r2SCAN meta-GGA gives one C atom captured by the Ru monovacancy in RuSi (ruthenium monosilicide) (space group No. 221) (C next to 2 Si and 3 Ru) a shortest C-Si interatomic distance of 1.77 Å, a shortest C-Ru interatomic distance of 2.12 Å, an offset of the carbon atom from the closest occupied silicon site (perfect-crystal position) of 1.46 Å and a separation between the carbon atom and the closest vacant ruthenium lattice site of 2.1 Å.

r2SCAN meta-GGA gives C on Si sites of the (101) twin boundary in the C54 polymorph of TiSi2 (2.49 solute atoms per nm², with a the shortest axis and c the longest) a d_min(C-Si) of 1.87 Å, a d_min(C-Ti) of 2.05 Å, a q_Bader(C solute) of -2.31 e and a dilation normal to the GB plane relative to the clean GB of 0.07 Å.